compound	space group	functional	result
monoclinic Na$_{3}$Sr$_{2}$TaO$_{6}$	C2/m	r2SCAN meta-GGA	avg. Bader vol. (Na) 8.9 Å³; avg. Bader vol. (Sr) 16.6 Å³; avg. Bader vol. (Ta) 9.2 Å³; avg. Bader vol. (O) 17.0 Å³
TiPd9Al2	P4/mmm	r2SCAN meta-GGA	avg. Bader vol. (Ti) 9.5 Å³; avg. Bader vol. (Pd) 16.7 Å³; avg. Bader vol. (Al) 7.5 Å³
tetragonal RuSb$_{2}$O$_{6}$	P4$_{2}$/mnm	r2SCAN meta-GGA	avg. Bader vol. (Ru) 12.9 Å³; avg. Bader vol. (Sb) 9.7 Å³; avg. Bader vol. (O) 12.1 Å³
LaNiIrAl5	Imm2	r2SCAN meta-GGA	avg. Bader vol. (La) 22.6 Å³; avg. Bader vol. (Ni) 28.9 Å³; avg. Bader vol. (Ir) 38.2 Å³; avg. Bader vol. (Al) 10.6 Å³
cubic Ba$_{2}$Au$_{6}$ZnSi	Fm$\bar{3}$m	r2SCAN meta-GGA	avg. Bader vol. (Ba) 26.2 Å³; avg. Bader vol. (Au) 28.3 Å³; avg. Bader vol. (Zn) 11.9 Å³; avg. Bader vol. (Si) 10.1 Å³
anti-ThCr2Si2-type Dy$_{2}$BiO$_{2}$	-	r2SCAN meta-GGA	avg. Bader vol. (Dy) 15.5 Å³; avg. Bader vol. (Bi) 43.6 Å³; avg. Bader vol. (O) 12.8 Å³
orthorhombic SrMgCu	Immm	r2SCAN meta-GGA	avg. Bader vol. (Sr) 23.2 Å³; avg. Bader vol. (Mg) 20.4 Å³; avg. Bader vol. (Cu) 36.6 Å³
GdYAg2O4	P-3m1	r2SCAN meta-GGA	avg. Bader vol. (Ag) 24.3 Å³; avg. Bader vol. (Gd) 14.7 Å³; avg. Bader vol. (Y) 12.8 Å³; avg. Bader vol. (O) 14.7 Å³
BiRuS	P21/c	r2SCAN meta-GGA	avg. Bader vol. (Bi) 24.0 Å³; avg. Bader vol. (Ru) 16.2 Å³; avg. Bader vol. (S) 18.9 Å³
monoclinic C$_{8}$H$_{3}$ClN$_{4}$S$_{4}$	P2$_{1}$/c	r2SCAN+rVV10	avg. Bader vol. (C) 9.5 Å³; avg. Bader vol. (H) 4.7 Å³; avg. Bader vol. (N) 13.3 Å³; avg. Bader vol. (S) 24.5 Å³; avg. Bader vol. (Cl) 28.8 Å³
CuHfF6	I4/mmm	r2SCAN+U	avg. Bader vol. (Cu) 8.7 Å³; avg. Bader vol. (Hf) 9.8 Å³; avg. Bader vol. (F) 16.1 Å³
monoclinic Mg$_{16}$PtZn$_{12}$	Cm	r2SCAN meta-GGA	avg. Bader vol. (Mg) 7.4 Å³; avg. Bader vol. (Pt) 38.9 Å³; avg. Bader vol. (Zn) 29.8 Å³
triclinic NaPr(SeO$_{4}$)$_{2}$	P$\bar{1}$	r2SCAN meta-GGA	avg. Bader vol. (Na) 9.4 Å³; avg. Bader vol. (Pr) 16.6 Å³; avg. Bader vol. (Se) 8.1 Å³; avg. Bader vol. (O) 16.1 Å³
rhombohedral Sr$_{2}$Ag$_{6}$Zn$_{3}$	R$\bar{3}$c	r2SCAN meta-GGA	avg. Bader vol. (Sr) 19.4 Å³; avg. Bader vol. (Ag) 23.7 Å³; avg. Bader vol. (Zn) 16.1 Å³
orthorhombic ordered Cd$_{0.25}$Zn$_{0.75}$O	Pmn2$_{1}$	r2SCAN meta-GGA	avg. Bader vol. (Cd) 16.4 Å³; avg. Bader vol. (Zn) 10.7 Å³; avg. Bader vol. (O) 13.5 Å³
monoclinic K$_{2}$Hf$_{2}$S$_{5}$	C2/c	r2SCAN+rVV10	avg. Bader vol. (K) 20.7 Å³; avg. Bader vol. (Hf) 13.7 Å³; avg. Bader vol. (S) 32.7 Å³
Pb2MnReO6	C2/m	r2SCAN+U	avg. Bader vol. (Pb) 19.4 Å³; avg. Bader vol. (Mn) 9.3 Å³; avg. Bader vol. (Re) 9.2 Å³; avg. Bader vol. (O) 12.2 Å³
Fe3NiPt4	Pmma	r2SCAN meta-GGA	avg. Bader vol. (Fe) 9.9 Å³; avg. Bader vol. (Ni) 10.4 Å³; avg. Bader vol. (Pt) 17.4 Å³
triclinic MgNiCo$_{2}$O$_{6}$	P$\bar{1}$	r2SCAN+U	avg. Bader vol. (Mg) 4.5 Å³; avg. Bader vol. (Ni) 8.7 Å³; avg. Bader vol. (Co) 6.8 Å³; avg. Bader vol. (O) 12.4 Å³
tetragonal Hf$_{3}$Pd$_{4}$Al	P4/mmm	r2SCAN meta-GGA	avg. Bader vol. (Hf) 14.1 Å³; avg. Bader vol. (Pd) 21.3 Å³; avg. Bader vol. (Al) 9.1 Å³
monoclinic Rb$_{2}$NiPd$_{2}$O$_{6}$	C2/m	r2SCAN+U	avg. Bader vol. (Rb) 22.3 Å³; avg. Bader vol. (Ni) 9.3 Å³; avg. Bader vol. (Pd) 11.5 Å³; avg. Bader vol. (O) 12.8 Å³
Y4Ge2SeS	P2/m	r2SCAN meta-GGA	avg. Bader vol. (Y) 16.0 Å³; avg. Bader vol. (Ge) 34.1 Å³; avg. Bader vol. (Se) 32.7 Å³; avg. Bader vol. (S) 30.3 Å³
monoclinic InF$_{2}$	C2/m	r2SCAN meta-GGA	avg. Bader vol. (In) 16.1 Å³; avg. Bader vol. (F) 14.1 Å³
rhombohedral Y$_{2}$AsO	R$\bar{3}$m	r2SCAN meta-GGA	avg. Bader vol. (Y) 15.1 Å³; avg. Bader vol. (As) 29.7 Å³; avg. Bader vol. (O) 15.6 Å³
tetragonal YZn$_{12}$	I4/mmm	r2SCAN meta-GGA	avg. Bader vol. (Y) 16.1 Å³; avg. Bader vol. (Zn) 15.0 Å³
monoclinic KGdSiSe$_{4}$	P2$_{1}$	r2SCAN+rVV10	avg. Bader vol. (K) 22.0 Å³; avg. Bader vol. (Gd) 17.7 Å³; avg. Bader vol. (Si) 7.7 Å³; avg. Bader vol. (Se) 36.5 Å³
orthorhombic Sc$_{2}$Zn$_{5}$Ga	Cmcm	r2SCAN meta-GGA	avg. Bader vol. (Sc) 12.4 Å³; avg. Bader vol. (Zn) 17.1 Å³; avg. Bader vol. (Ga) 23.9 Å³
tetragonal ScGe$_{2}$TaO$_{8}$	I$\bar{4}$m2	r2SCAN meta-GGA	avg. Bader vol. (Sc) 8.1 Å³; avg. Bader vol. (Ge) 7.8 Å³; avg. Bader vol. (Ta) 8.7 Å³; avg. Bader vol. (O) 12.7 Å³
tetragonal V$_{5}$W$_{2}$Mo	I4/mmm	r2SCAN meta-GGA	avg. Bader vol. (V) 11.2 Å³; avg. Bader vol. (W) 19.1 Å³; avg. Bader vol. (Mo) 18.9 Å³
orthorhombic Bi$_{3}$AuO$_{7}$	C222$_{1}$	r2SCAN meta-GGA	avg. Bader vol. (Bi) 17.5 Å³; avg. Bader vol. (Au) 13.1 Å³; avg. Bader vol. (O) 13.5 Å³
WGe2	I4/mmm	r2SCAN meta-GGA	avg. Bader vol. (W) 15.8 Å³; avg. Bader vol. (Ge) 14.7 Å³
β-HgS	-	r2SCAN+rVV10	avg. Bader vol. (Hg) 25.2 Å³; avg. Bader vol. (S) 26.1 Å³